| Compound | Space group | System | Functional | Remark | Total spin magnetic moment of the cell [Bohr magnetons] | Maximum atom-resolved spin moment [Bohr magnetons] |
|---|---|---|---|---|---|---|
| CoBaKH₆ | F4̄3m, #216 | Eu dopant on a K site, substitution level 1/8 | r2SCAN meta-GGA | doubtful | 7.25 | 6.532 |